[DFT-LDA] AuCu3-type YSn3, (111) surface plane, 5.4 Å film (remark: doubtful): density of states within about 0.2 eV of the Fermi energy = 0.780 states/eV per atom